DFT (r2SCAN) predicts that monoclinic ordered Cs1.5Rb0.5CuAs (Pm) has an average distance between As and its 2 nearest neighbours of 2.321 angstrom.